{"formula": "amorphous In-Zn-O with In:Zn = 1:1", "case": "O atom (neighbours Zn at 1.98 Å (which has 4 O), In at 2.05 Å (5 O), In at 2.16 Å (6 O)), sample 2, generated by quenching, no defect introduced, smeared by 1 eV, energy axis anchored to the peak position measured for ZnO", "xc": "LAK with a full core hole on r2SCAN geometries", "remark": "such values missed their lab check; a learned potential made the glass", "E_onset (O K-edge, σ = 0.25 Mb) [eV]": 531.25, "center of gravity of the O K-edge absorption from 528 to 548 eV [eV]": 537.95, "O K-edge NEXAFS peak position (1st of 3) [eV]": 533.8, "position of the 2nd of 3 oxygen K-edge absorption peaks [eV]": 536.6, "position of the 3rd of 3 oxygen K-edge X-ray absorption peaks [eV]": 547.1}
{"formula": "diamond (C)", "case": "substitutional Mg, -2 charge state, 1 × 10²⁰ defects per cm³, excluding phonon scattering by free carriers", "xc": "PBEsol (partly with r2SCAN force constants) + T-matrix and Boltzmann transport", "remark": "the same calculation in r2SCAN missed its lab check on dopants that give free carriers; from a small supercell, whose images affect the defect strongly", "average phonon-defect relaxation rate 1/τ at 4 THz, mass mismatch only [ns⁻¹]": 0.050, "average phonon-defect relaxation rate 1/τ at 6 THz, mass mismatch only [ns⁻¹]": 0.29, "average phonon-defect relaxation rate 1/τ at 8 THz, mass mismatch only [ns⁻¹]": 1.1, "average phonon-defect relaxation rate 1/τ at 12 THz, mass mismatch only [ns⁻¹]": 11, "average phonon-defect relaxation rate 1/τ at 16 THz, mass mismatch only [ns⁻¹]": 64, "average phonon-defect relaxation rate 1/τ at 24 THz, mass mismatch only [ns⁻¹]": 46}
{"formula": "TaF5 adsorbed on α-quartz SiO2(0001) with 9.7 geminal silanols per nm²", "case": "coverage 0.70 per nm², intact", "xc": "r2SCAN+rVV10", "shortest Ta(adsorbate)-O(surface) bond length [Å]": 2.21, "d_min(H···F) for O-H···F hydrogen bonds donated by the surface [Å]": 1.70, "largest change in Ta-F bond length on adsorption [Å]": 0.050}
{"formula": "gaseous Rh(PF3)2", "case": "name: bis(trifluorophosphine)rhodium", "xc": "ωB97M-V//ωB97X-D3(BJ)", "remark": "spin-contaminated", "positive-ion energy change on relaxing from the neutral's geometry [eV]": -0.69}
{"formula": "a-InGaZnO4 cooled at a rate of 3 × 10¹² K/s", "case": "Ga atom (bonded to 4 O; 3.81 Å from the defect) at an O vacancy holding one H (charge +1; as H on metal; the missing O was bonded to 3 In; nearest metals In at 2.1 Å, In at 2.1 Å, In at 2.2 Å, Zn at 2.9 Å and Ga at 3.4 Å)", "xc": "DFT-r2SCAN", "remark": "not checked against measurements; a learned potential made the glass; without the cell's charged background, about 0.2 eV higher per unit of positive charge; with the core hole its sign may differ", "Ga 1s XPS binding energy shift (initial-state approximation) referenced to the mean of all Ga sites in the defect-free film [eV]": 0.34, "initial-state chemical shift of the Ga 1s XPS binding energy from the same atom's defect-free value [eV]": 0.09}
{"formula": "self-trapped holes (a peroxide at charge +2) in amorphous In-Ga-Zn oxide (In:Ga:Zn = 2:1:2)", "case": "on atoms within a few Å of an O site at the top of the valence band, originally bonded to Zn at 1.98 Å, In at 2.13 Å, In at 2.14 Å, Fermi level at the conduction band minimum, against the perfect film", "xc": "DD-PBE0", "remark": "a learned potential made the glass; not checked against measurements, and a related check on crystals missed; one site in one model", "defect formation energy E^f[X^q] for q = +2 [eV]": 2.91}
{"formula": "isolated V⁰–Br⁰ atom pair", "case": "lowest-energy electronic solution found, head-on encounter, energy as E_CM", "xc": "scalar-relativistic PBE0", "remark": "not checked against measurements", "closest-approach distance at 1000 eV [Å]": 0.550, "closest-approach distance at 3000 eV [Å]": 0.384}
{"formula": "CH3CH2CH2CH3* on Ru(10-11)", "xc": "detailed balance with unit sticking on optB88-vdW//rev-vdW-DF2", "remark": "the same calculation in rev-vdW-DF2 missed its lab check on binding energies", "log10(k_d/s⁻¹) for desorption at 200 °C": 9.0, "log10(k_d/s⁻¹) for desorption at 300 °C": 10.1, "log10(k_d/s⁻¹) for desorption at 400 °C": 10.9}
{"formula": "polar orthorhombic (Pca21) HfO2 with Sn on 6.25% of the cation sites and uncompensated vacancies on 1.56% of the O sites", "case": "stress-free, one quasi-random Hf30Sn2O63 cell, single domain, axis 1 the long one and 3 along the polarization as counted from fluorite", "xc": "DFT-r2SCAN", "remark": "not checked against measurements", "elastic constant C11 [GPa]": 340, "elastic constant C22 [GPa]": 387, "elastic constant C33 [GPa]": 387, "elastic constant C23 [GPa]": 123, "elastic constant C13 [GPa]": 91, "elastic constant C12 [GPa]": 124}
{"formula": "the aqueous cleavage of the Si-C bond of Si(OSiH3)(OH)2-CH3 (a cluster model of a low-k organosilicate) by HF2⁻", "case": "3 further explicit waters, etchant at 1 mol/L, an alternative to the lowest path found, associative path", "xc": "ωB97M-V/SMD//B3LYP-D4", "remark": "this method missed its lab check", "Gibbs energy of activation at 25 °C taken as the largest increase from the reactants or any preceding minimum [kJ mol⁻¹]": 159.2}
{"formula": "unsupported (111) nanosheet comprising 5 cationic layers of m-HfO2 (P21/c)", "case": "H2O adsorbed on both faces, 5 per 49 Å² on each", "xc": "r2SCAN on r2SCAN+rVV10 geometries", "remark": "not checked against measurements; some molecules are loosely bound and turn easily; sensitive to the arrangement of H", "abs(E_vac(top face) − E_vac(bottom face)) [eV]": 0.01}
{"formula": "amorphous In-Ga-O with In:Ga = 3:1", "case": "O atom (bonded to 4 In; 2.48 Å from the defect) at an O vacancy (charge +2; the missing O was bonded to 4 In; nearest metals In at 2.0 Å, In at 2.2 Å, In at 2.3 Å, In at 3.0 Å and Ga at 3.2 Å)", "xc": "HSE06 on r2SCAN geometries", "remark": "such values missed their lab check; a learned potential made the glass", "¹⁷O quadrupolar coupling constant C_Q [MHz]": -3.02}
{"formula": "CaGaN", "sg": "P4/nmm", "case": "r2SCAN lattice parameters and atomic positions", "xc": "PBEsol + Boltzmann transport with a constant relaxation time", "remark": "the same calculation in r2SCAN missed its lab check on Hall coefficients for a constant mean free path; so anisotropic that a polycrystal's value can lie far from the mean", "ordinary R_H (B ∥ a, B → 0, 295 K) [×10⁻¹⁰ m³/C]": -10.3, "weak-field ordinary Hall constant at 295 K for a c-axis field (positive if hole-like) [×10⁻¹⁰ m³/C]": -0.437, "ordinary R_H at 295 K (low-field limit, directional average, negative if electron-like) [×10⁻¹⁰ m³/C]": -7.04}
{"formula": "gas-phase dissociative ionization e⁻ + SiMe3Et → SiMe3⁺ + C2H5 + 2 e⁻", "xc": "PBE0-D3(BJ)//ωB97X-D3(BJ)", "remark": "not checked against measurements", "thermochemical threshold E_th(0 K) [eV]": 9.81}
{"formula": "a-Al2O3 functionalized with OH at 7.2 groups/nm²", "case": "N atom (bonded to 2 C and Si, and to Al of the surface) of intact adsorbed SiH(NMe2)3, adsorbed at an areal density of 0.90/nm²", "xc": "r2SCAN on r2SCAN+rVV10 geometries", "remark": "one small patch, and a learned potential made the glass; the surface is metastable, as it has a lower form", "N Bader charge (ground state) [e]": -1.55, "Bader charge on core-ionised N, counting the hole's positive charge [e]": -1.34, "core-hole-induced increase in the adsorbate's Bader electron count (overestimates CT)": 0.11}
{"formula": "clean (110) surface of molybdenum", "case": "C atom (in C8H10O2Ru; bonded to O and Ru, and to 3 Mo of the surface; one of 2 alike) of reacted tricarbonyl(2,3-dimethylbutadiene)ruthenium (split into C8H10O2Ru (on Mo) and CO (on Mo)), adsorbed at an areal density of 0.89/nm²", "xc": "r2SCAN+rVV10", "remark": "other products may be lower", "interatomic distance between bonded C and O atoms [Å]": 1.35, "interatomic distance between bonded C and Ru atoms [Å]": 2.06, "shortest adsorbate–surface C–Mo distance [Å]": 2.11, "longest adsorbate–surface C–Mo bond [Å]": 2.30, "height above the topmost non-hydrogen atom of the adsorbate-free surface [Å]": 1.4}